Calculated properties

CuInTe<sub>2</sub> (copper indium ditelluride) in Pmn2<sub>1</sub>; GGA-PBEsol; formation enthalpy: -0.18 eV/atom [measured: CuInTe2 (I-42d): formation enthalpy -107.1 kJ/mol, or -0.2775 eV/atom]
Au3HfRhTi in P4mm, 2/2 SL; GGA-PBEsol; theoretical E<sub>gap</sub>: 0.00 eV
MoCoNi<sub>3</sub> in Cm; r²SCAN; N(E) within ~0.4 eV of E<sub>F</sub>: 0.883 states/eV per atom; spin polarization around the Fermi energy: -45.30 %; largest local magnetic moment (spin contribution): 1.689 μ_B
Ti2Ta2Ru2Co3Ni3 in R3m, 1 + 1 superlattice; BEEF-vdW (remark: doubtful: it includes the strain energy of another functional's geometry); formation enthalpy: -0.21 eV/atom
HfTaSi in Ima2; GGA-PBEsol; average volume per atom: 16.9 Å^3/atom
HgCu<sub>2</sub>SbSe<sub>2</sub>S<sub>2</sub> in Fmm2, 1/1 SL; HSE; theoretical E<sub>gap</sub>: 0.00 eV
BSe, sheet, two layers, parallel, Se over B; MS-B86bl; ionisation energy: 5.49 eV
Ni4AlGaSi2Ge4 in P1, 1 + 1 superlattice; r²SCAN; average volume per atom: 13.9 Å^3/atom
Mg2SnGeO6 in Amm2, 2 + 2 superlattice; GGA-PBEsol (remark: doubtful); direction-averaged hole mass m<sub>h</sub> (harmonic mean): 2.115 m₀
ordered Mg<sub>2</sub>Zn<sub>0.5</sub>Hg<sub>0.5</sub>As<sub>2</sub> in P3m1, 2/2 SL; GGA-PBEsol; 589 nm reflectivity: 45.48 %; optical constant n at 589 nm: 4.598; extinction coefficient k at 589 nm: 1.547; optical constant n at 193 nm: 0.861; extinction coefficient k at 193 nm: 2.337
TiPtIn in P6<sub>3</sub>/mmc; r²SCAN; a-axis lattice constant: 4.622 Å; cell length c: 5.638 Å; crystal density: 11.39 g/cm3; average distance from each atom to its closest neighbor: 2.719 Å; mean interatomic distance between platinum and its 11 nearest neighbouring atoms: 2.886 Å
half-Heusler TmPdSb; r²SCAN; N(E) within ~0.4 eV of E<sub>F</sub>: 1.668 states/eV per atom; spin polarization around the Fermi energy: -84.12 %; largest local magnetic moment (spin contribution): 1.625 μ_B